With PET-OMat-S (machine-learned potential), we obtain for a monoclinic Zn2MgTe3(010) slab (Cc) (13.2 Å slab) a surface energy of 0.27 J/m².
With HSE06 hybrid DFT, we obtain for cubic Cu4PdTa (F-43m) an electronic density of states near the Fermi level (within about 0.4 eV) of 0.365 states/eV per atom.